formula; symmetry; method; remark; E_form [eV per atom]; experiment
Ge2SbAlS5; P3m1, no. 156; PET-OMat-S (machine-learned potential); doubtful: it includes the strain energy of another functional's geometry; -0.40; -
ScGeSbTe4; I-4m2; DFT-r2SCAN; doubtful: it includes the strain energy of another functional's geometry; -0.44; -
YGaN2; P3m1, no. 156; DFT-PBEsol; -; -0.92; -
CaPbSn2O6; Pmm2, no. 25; SevenNet-l3i5 (machine-learned potential); -; -1.73; -
Pb2ZrNbO6; Fm-3m; DFT-PBEsol; -; -2.31; -
Ti2MoN3; I4/mmm, no. 139; PET-OMAD-S (machine-learned potential); -; -1.39; -
ZnAlC; F-43m, no. 216; PBE+D3; -; 0.81; -
CdZn4SeTe4; R-3m; DFT (LDA); -; -0.22; -
CsCl-type LaMg; -; DFT-r2SCAN; -; -0.13; formation enthalpy = -5.7 kcal/mol (298 K)
In2Sc3N5; R-3m; DFT-PBE; doubtful: it includes the strain energy of another functional's geometry; -1.00; -
Zn6S5Te; P3m1, no. 156; revPBE; -; -0.69; -
TaPF; Cmmm; DFT-r2SCAN; doubtful: it includes the strain energy of another functional's geometry; -1.19; -
Li2CoSn; P-3m1; DFT-PBE; -; -0.09; -
Rb3TaNb2O9; Cm, no. 8; DFT (LDA); -; -3.00; -
Hf2GeSiO8; I-4; DFT-PBE; doubtful: it includes the strain energy of another functional's geometry; -2.76; -
Au3Cu3Sn5In; P3m1, no. 156; DFT (LDA); doubtful: it includes the strain energy of another functional's geometry; -0.14; -
ordered AlAs0.5Sb0.5; R3m, no. 160; DFT-PBE; -; -0.29; -
ordered WTaGe1.5Si2.5; Pm, no. 6; optB88-vdW; -; -0.03; -
Y4P2Te3; P-43m, no. 215; DFT-r2SCAN; -; -1.02; -
ordered Ga0.4Al0.6Sb; R3m, no. 160; DFT-r2SCAN; -; -0.24; -
KAuS5; Ibam; DFT (LDA); doubtful: it relaxed to a cell whose proportions differ from the given one's by over 8%; -0.49; -
RbMg4ScAs4; P2/m, no. 10; DFT (LDA); doubtful: it includes the strain energy of another functional's geometry; -0.70; -
VRh3; Pm-3m, no. 221; DFT-PBEsol; -; -0.40; -
W4Ag; I4/mmm, no. 139; PET-OMat-S (machine-learned potential); -; 0.45; -